Computed values

r²SCAN gives BaGa(BO3)F2 (space group P63/m) a wavenumber of the highest-lying longitudinal polar phonon of 1370 cm⁻¹.
r2SCAN+rVV10 predicts that Cs₂Ni₃Se₄ (cesium nickel selenide) (space group #69) (at T = 300 K) has a lattice thermal conductivity κL of 2.2 W m⁻¹ K⁻¹, a monoisotopic lattice thermal conductivity of 2.3 W m⁻¹ K⁻¹, a lattice contribution to the thermal conductivity with 100 nm grains of 1.7 W m⁻¹ K⁻¹, a phononic thermal diffusivity of 1.5 mm²/s, a CV per unit volume of 1.51 MJ/(m³ K) and a heat-capacity-weighted mean anharmonic linewidth relative to frequency (%) of 1.3.
r²SCAN predicts that CdBe₂Se₃ (cadmium beryllium selenide) (space group #43) has an αe of 0.517, an e⁻ polaron binding energy of 21 meV, an effective mass of the electron polaron of 0.25 m_0, a hole polaron coupling constant (Froehlich alpha) of 0.910, a hole-polaron binding energy Eb of 37 meV and an effective LO phonon energy ħω_LO of 40 meV.
r²SCAN predicts that NaBa3Sm3Si6O20 (space group Ama2) (remark: 4f levels left out) has a calculated band gap of the nonpolar reference structure of 3.34 eV.